First-principles data

Task: estimate the WC result for tetragonal HfLi<sub>2</sub>Pb<sub>2</sub>Rh<sub>2</sub>Ti in P-4m2, #115 (remark: doubtful: it includes the strain energy of another functional's geometry).
Answer: excess enthalpy over a mechanical mixture of F-43m LiHfRhPb and F-43m LiTiRhPb 2.910 meV/atom

Task: estimate the ωB97X result for cubic Hf<sub>3</sub>Li<sub>4</sub>Pb<sub>4</sub>Rh<sub>4</sub>Ti in P-43m, #215 (remark: doubtful: it includes the strain energy of another functional's geometry).
Answer: excess enthalpy over a mechanical mixture of F-43m LiHfRhPb and F-43m LiTiRhPb 2.601 meV/atom